Simulation summary

Q: What does HSE06 give for Feᵢ in alpha-aluminum oxide (charge 0, spin 1, about S6 symmetry, nucleus: Al with 6 O at 1.87 to 2.05 Å and 1 Fe at 2.13 Å, 2.13 Å from the atom with the most spin, mean of 2 alike) (remark: the isotropic part lacks core polarization)?
A: The ²⁷Al principal hyperfine constant Aii (smallest in magnitude) is -62.4 MHz, the principal ²⁷Al hyperfine coupling of second-largest magnitude is -63.3 MHz and the largest-magnitude principal value of the ²⁷Al hyperfine tensor is -63.3 MHz.

Q: What does HSE06 give for As(Al) in 2H-aluminum nitride (charge +1, spin 1/2, about Cs symmetry, nucleus: Al with 4 N at 1.88 to 1.90 Å, 7.71 Å from the atom with the most spin, mean of 2 alike) (remark: this charge is never the stable one; rough, as it's sensitive to the k-mesh; the isotropic part lacks core polarization)?
A: The ²⁷Al principal hyperfine constant Aii (smallest in magnitude) is 5.51 MHz, the principal ²⁷Al hyperfine coupling of second-largest magnitude is 5.52 MHz and the largest-magnitude principal value of the ²⁷Al hyperfine tensor is 6.36 MHz.